DFT results

CsRb₂Bi in F4̄3m by r²SCAN+rVV10 → net moment 0.00 μB per atom
KB₂O₃F in P3̄ by r2SCAN meta-GGA → net moment 0.00 μB per atom
Rb₂CrCl₆ in Fm3̄m by r²SCAN+U+rVV10 → net moment 0.22 μB per atom
Ba2TcO4 in Pbam by HSE06 hybrid DFT → net moment 0.00 μB per atom
zirconium monobromide (ZrBr) in P3̄m1 by r²SCAN+rVV10 (remark: the magnetic order is undecided) → net moment 0.07 μB per atom
CsTbCdSe3 in Cmcm by r2SCAN meta-GGA (remark: 4f moments left out) → net moment 0.00 μB per atom
Be3MnO4 in P-43m by r²SCAN+U → net moment 0.00 μB per atom
potassium tetraselenoantimonate (K₃SbSe₄) in Cmc2₁ by GGA-PBE → net moment 0.00 μB per atom